DFT results

With RPBE on r2SCAN geometries, we obtain for an B atom occupying an Ta site in amorphous Ta39Al14N47 (mean over sites) (remark: not checked against measurements; a learned potential made the glass; some hops don't start from their lowest state; sites were chosen for an easy hop of the host's atom) an E_m into a neighbouring V_Ta of 0.78 eV.

Calculations on an Ag atom occupying an Ta site in amorphous Ta39Al14N47 (mean over sites) with RPBE on r2SCAN geometries (remark: not checked against measurements; a learned potential made the glass; some hops don't start from their lowest state; sites were chosen for an easy hop of the host's atom) yield an E_m into a neighbouring V_Ta of 0.40 eV.

With r²SCAN, we obtain for an Pd atom occupying an Ta site in amorphous TaB2 (mean over sites) (remark: not checked against measurements; a learned potential made the glass; sites were chosen for an easy hop of the host's atom) an E_m into a neighbouring V_Ta of 0.50 eV.

Calculations on Sb on Ta's site in amorphous Ta50C25N25 (mean over sites) with PBEsol on r2SCAN geometries (remark: not checked against measurements; a learned potential made the glass; only 1 site gave a value; sites were chosen for an easy hop of the host's atom) yield an E_m into a neighbouring V_Ta of 0.51 eV.

With PBEsol on r2SCAN geometries, we obtain for an In atom occupying an Ta site in amorphous Ta75Si25 (mean over sites) (remark: not checked against measurements; a learned potential made the glass; only 1 site gave a value; sites were chosen for an easy hop of the host's atom) an E_m into a neighbouring V_Ta of 0.17 eV and an activation energy offset from tantalum self-diffusion by vacancy hopping (migration energy difference minus vacancy binding energy) of -0.71 eV.

With PBEsol on r2SCAN geometries, we obtain for an B atom occupying an Ta site in amorphous Ta50N32O18 (mean over sites) (remark: not checked against measurements; a learned potential made the glass; only 2 sites gave a value; sites were chosen for an easy hop of the host's atom) an E_m into a neighbouring V_Ta of 1.33 eV.

Calculations on an Be atom occupying an Ta site in amorphous Ta50Si20N30 (mean over sites) with PBEsol on r2SCAN geometries (remark: not checked against measurements; a learned potential made the glass; some hops end in hardly any well; sites were chosen for an easy hop of the host's atom) yield an E_m into a neighbouring V_Ta of 0.66 eV.